HSE06 run on Ba2(BH4)As (No. 160) finished: calculated band gap = 1.63 eV